Simulation summary

A surface Cu atom (bonded to H and 9 Cu, and to Al of the adsorbate; 0.1 Å above the adsorbate-free surface's top heavy atom; one of 2 alike) beside reacted AlH3(NEtMe2) (split into C4H13AlN (on Cu) and H (on Cu)) on clean (111) surface of copper (at a coverage of 1.14/nm²) was studied in r²SCAN ΔSCF on r²SCAN+rVV10 geometries (remark: its lab check passed, but had no case like this; other products may be lower), where its Cu 2p3/2 binding energy (referenced to the Fermi level, calibrated to one measured line) equals 933.17 eV, its E$_B$(Cu 2p3/2) − E$_B$(substrate Cu 2p3/2) equals 0.37 eV, its initial-state contribution to the substrate-referenced copper 2p3/2 binding-energy shift equals 0.52 eV and its relaxation contribution to the Cu 2p3/2 chemical shift with respect to the substrate peak equals -0.15 eV.